{"formula": "Al2AsSb", "sg": "P-4m2", "case": "+1% biaxial strain in the (001) plane", "xc": "SevenNet-l3i5 (machine-learned potential)", "remark": "without LO-TO splitting", "highest zone-center phonon frequency [cm-1]": 324}
{"formula": "ScAl₃O₆", "sg": "#8", "xc": "DFT-PBEsol", "lowest optical phonon at the zone centre (negative if imaginary) [cm⁻¹]": 140.5, "mean electronic relative permittivity": 3.551, "long-wavelength refractive index (mean over directions)": 1.884}